compound; symmetry; system; functional; remark; result
In2Se2S; R3m; -; r2SCAN+rVV10; -; "shear modulus 16 GPa; Young's modulus 41 GPa"
YHfAg6; P4mm; (001) surface; the study of adsorption in HSE06 (starting from r2SCAN's structures); -; adsorption energy of O by HSE06 2.54 eV
Sr3Cl2F4; #38; (010)-oriented surface; r2SCAN+rVV10; -; surface energy 0.57 J/m2
K2CuVTe4; Fddd; -; r2SCAN; -; electronic permittivity by r2SCAN 9.46
Zr8Ge8Sb3AsTe4; #6; -; r2SCAN; -; computed band gap 0.00 eV
Zr2N; #141; (001)-oriented surface; r2SCAN+rVV10; -; surface energy 2.06 J/m2
W4VMnSe12; #38; -; r2SCAN+rVV10; -; net magnetic moment 0.04 μB/atom
Pd9Ni6CsS2; #147; -; r2SCAN; -; "density 8.13 g/cm³; cohesive energy 4.10 eV/atom; states at Fermi level 0.549 per eV per atom"
AgSb2Se6; #162; (2-1-12)-oriented surface; r2SCAN+rVV10; -; surface energy 0.30 J/m2
Sc8Gd7BaHO15; #8; -; HSE06; -; computed band gap 0.60 eV
Sr2BaAs2S6; #9; -; r2SCAN; -; "electrons' distance to the next band at their edge 0.29 eV; holes' least distance to the next band, among the states near their edge 0.00 eV; hole mass in the lightest direction 1.90 mₑ; hole mass in the heaviest direction 4.48 mₑ; distance from the holes' edge to the other spin's 0.00 eV; holes' distance to the next band at their edge 0.16 eV"
Ca3Pt2; R-3; -; r2SCAN; -; formation energy -0.91 eV/atom
GaBe2CuTe4; #82; -; DD-r2SCANH with spin-orbit coupling; -; computed band gap 1.45 eV
Gd2Ge2O7; #1; -; r2SCAN; the magnetic order is undecided; "largest atomic moment 6.88 μB; magnetisation 0.00 T; lead of parallel spins over the best other order -1 meV per magnetic atom"
Tm2O2CN2; #164; (10-11)-oriented surface; r2SCAN+rVV10; 4f levels left out; "semilocal ionisation energy 6.05 eV; semilocal electron affinity 1.72 eV"
Ta2CSeS; #156; -; r2SCAN+rVV10; -; computed band gap 0.00 eV
VPr3O7; #173; -; r2SCAN; -; volume 14.5 Å³/atom
HfCs2O3; #63; (110)-oriented surface; r2SCAN; -; ionization energy 3.24 eV
TiHf5N5; #12; -; r2SCAN; -; "density 12.45 g/cm³; energy above competing phases 71 meV/atom; cohesive energy 7.22 eV/atom; states at Fermi level 0.34 per eV per atom"
AuMgEr; #189; -; r2SCAN; 4f moments left out; net magnetic moment 0.00 μB/atom
In3TlP4S16; #81; (110)-oriented surface; r2SCAN+rVV10; about 0.3 eV less on a face of like energy; "semilocal ionisation energy 6.75 eV; semilocal electron affinity 4.88 eV"
Cs2SnGeS4; P21/c; -; r2SCAN+rVV10; -; "density 3.62 g/cm³; energy above competing phases 68 meV/atom; cohesive energy 3.61 eV/atom"
Cd2PtTh6; #189; -; r2SCAN; -; volume 28.8 Å³/atom
Bi2Au5Sb4; #164; -; r2SCAN+D4; -; "density 11.68 g/cm³; states at Fermi level 0.44 per eV per atom"
V2Ta2La3SrO12; #1; neutral vacancy on the O sublattice (v_O); r2SCAN; -; change of the net moment by a vacancy 2 μB
Cd2Sb2AsI; #15; -; DD-RSH-CAM with spin-orbit coupling; -; computed excess of the least direct gap over the band gap by DD-RSH-CAM 0.30 eV
Nb2CBi; #164; -; r2SCAN; -; formation energy -0.38 eV/atom
MgBaSbF; #129; -; r2SCAN; -; volume 26.1 Å³/atom
RuSi2; #139; -; r2SCAN; -; "density 5.88 g/cm³; cohesive energy 5.46 eV/atom; states at Fermi level 0.316 per eV per atom"
Sr2Bi2O7; Imma; (001) surface; r2SCAN; may be polar; surface energy 0.98 J/m2
KSnP; R3m; -; HSE06+D3; -; formation energy -0.41 eV/atom
TcRe3C2; #164; -; r2SCAN; -; volume 11.4 Å³/atom